Simulation summary

crystal, system, method, remark, result
wurtzite AlN doped with 41.7% Sc on the cation sites, "single-domain (0001) epitaxial film, -1% biaxial strain, alloy modeled by one Al₂₈Sc₂₀N₄₈ SQS", r2SCAN meta-GGA, not checked against measurements, elastic tensor component C11 304 GPa; elastic tensor component C12 152 GPa; elastic tensor component C13 137 GPa; elastic tensor component C33 204 GPa; elastic tensor component C44 93 GPa
"ferroelectric orthorhombic phase of HfO₂ with 25% Zr on cation sites, the dopants filling neighbouring cation layers perpendicular to [100] one after another", "fully relaxed (zero stress), Hf₂₄Zr₈O₆₄ supercell, single ferroelectric domain, Voigt axes 1 ∥ long lattice vector and 3 ∥ P counted from fluorite", DFT (PBEsol), not checked against measurements, elastic tensor component C11 389 GPa; elastic tensor component C22 394 GPa; elastic tensor component C33 383 GPa; elastic tensor component C23 130 GPa; elastic tensor component C13 118 GPa; elastic tensor component C12 153 GPa